r2SCAN+rVV10 predicts that the reaction GaEt3 → GaEt2* + Et* (dissociative adsorption) on pristine TiN(100) surface (1.16 nm² slab cell) (remark: a structure isn't fully relaxed) has a Ga-C distance at the transition state (a bond that the reaction breaks) of 3.02 Å and a lower bound on the transition state's imaginary frequency of 76 cm-1.